interstitial N at the coincidence interface of Si-terminated CoSi2(111) with Ru(0001), one solute atom per 0.86 nm², matched at 7:13 surface cells, rotated by 5.2°, Ru strained by 2% and 2% / r2SCAN (remark: not checked against measurements; an idealized interface, with no sites tried inside the Ru; the conductor would break within itself first) / free-surface segregation energy from its most stable form, which pushes one Co off its site into an interstice, in bulk CoSi2 (negative if bound) (solute on the Ru fracture surface) -2.69 eV
interstitial B at the coincidence interface of Si-terminated CoSi2(111) with β-Si3N4(0001), areal solute density 1/0.49 nm⁻², commensurate 4:1 surface cells, θ = 0°, ε(Si3N4) = -1.2%, -1.2% / r2SCAN (remark: not checked against measurements; an idealized interface, with no sites tried inside the Si3N4; it's nearly two separate defects in one place; depends on the coverage, as the cell is narrow; the fracture surfaces are metastable; holds only for this coverage, as the guest rebuilds the face; includes a transfer of charge that parted faces wouldn't have) / free-surface segregation energy from its most stable form, which pushes one Co off its site into an interstice, in bulk CoSi2 (negative if bound) (solute on the Si3N4 fracture surface) -2.32 eV